{"compound": "cubic V7Rh", "space_group": "Im-3m", "system": "Ir on the Rh site (Ir_Rh), site fraction 1/4", "method": "DFT (r2SCAN)", "density of states within about 0.4 eV of the Fermi level [states/eV per atom]": 1.186}
{"compound": "L12 Ni3Ge", "system": "Ga on the Ge site (Ga_Ge), doped with 25% gallium", "method": "DFT (r2SCAN)", "density of states within about 0.4 eV of the Fermi level [states/eV per atom]": 0.786}
{"compound": "tetragonal ZrNb2Al", "space_group": "P4/mmm", "system": "neutral Nb self-interstitial (Nb_i), 32 atoms per supercell", "method": "DFT (r2SCAN)", "density of states within about 0.4 eV of the Fermi level [states/eV per atom]": 0.747}
{"compound": "tetragonal CaLaSe2", "space_group": "P4/mmm", "system": "K on the La site (K_La), doped with 25% potassium", "method": "SOGGA11", "density of states within about 0.4 eV of the Fermi level [states/eV per atom]": 0.275}
{"compound": "θ-TaN", "space_group": "P-6m2", "system": "Cl on the N site (Cl_N), site fraction 1/18", "method": "DFT-PBEsol", "density of states within about 0.4 eV of the Fermi level [states/eV per atom]": 0.152}
{"compound": "tetragonal MgY2AlN", "space_group": "P4/mmm", "system": "neutral antisite Mg on the Y sublattice (Mg_Y), 40 atoms per supercell", "method": "DFT-PBEsol", "density of states within about 0.4 eV of the Fermi level [states/eV per atom]": 0.291}
{"compound": "monoclinic ZrTiSe4", "space_group": "P2/m", "system": "Ge on the Se site (Ge_Se) (next to 2 Ti and 1 Zr), site fraction 1/16", "method": "DFT (LDA)", "density of states within about 0.4 eV of the Fermi level [states/eV per atom]": 0.421}
{"compound": "tetragonal La9ScSn2", "space_group": "P4/mmm", "method": "DFT (r2SCAN)", "density of states within about 0.4 eV of the Fermi level [states/eV per atom]": 1.282}
{"compound": "tetragonal TiCo2Pt", "space_group": "P4/mmm", "system": "neutral Ti vacancy (V_Ti), 32 atoms per supercell", "method": "SOGGA", "density of states within about 0.4 eV of the Fermi level [states/eV per atom]": 1.091, "spin polarisation near the Fermi level [%]": -52.99, "net spin moment of the cell [μB]": 16.32, "largest spin moment on one atom [μB]": 1.305}
{"compound": "trigonal Ag3In4Sn", "space_group": "P3m1", "method": "HSE12", "remark": "doubtful", "density of states within about 0.4 eV of the Fermi level [states/eV per atom]": 0.312}
{"compound": "tetragonal IrO2", "space_group": "P42/mnm", "system": "Zn on the Ir site (Zn_Ir), site fraction 1/8", "method": "DFT-PBEsol", "density of states within about 0.4 eV of the Fermi level [states/eV per atom]": 0.473}
{"compound": "orthorhombic AgCu4Al3", "space_group": "Pmma", "system": "Pb on the Ag site (Pb_Ag), site fraction 1/4", "method": "BEEF-vdW", "density of states within about 0.4 eV of the Fermi level [states/eV per atom]": 0.239}
{"compound": "MgLaRhSi2", "space_group": "I-4m2", "system": "Sb substituting for Si, 1 in 10", "method": "EV93", "density of states within about 0.4 eV of the Fermi level [states/eV per atom]": 0.442}
{"compound": "Ru9Ir5", "space_group": "P3m1", "method": "DFT (LDA)", "density of states within about 0.4 eV of the Fermi level [states/eV per atom]": 0.888}
{"compound": "cubic VPd3", "space_group": "Pm-3m", "method": "r2SCAN+D3(BJ)-ATM", "density of states within about 0.4 eV of the Fermi level [states/eV per atom]": 0.904, "spin polarisation near the Fermi level [%]": 54.43, "largest spin moment on one atom [μB]": 1.847}
{"compound": "tetragonal Mn3FeAl4", "space_group": "P4/mmm", "system": "neutral antisite Al on the Mn sublattice (Al_Mn) (next to 8 Al and 6 Mn), 32 atoms per supercell", "method": "DFT-PBEsol", "density of states within about 0.4 eV of the Fermi level [states/eV per atom]": 0.850, "spin polarisation near the Fermi level [%]": -42.71, "net spin moment of the cell [μB]": 21.8, "largest spin moment on one atom [μB]": 2.087}